* ZnAuF6 (space group P21/c): r²SCAN modulus of the Au atomic spin moment with SO coupling 0.40 μB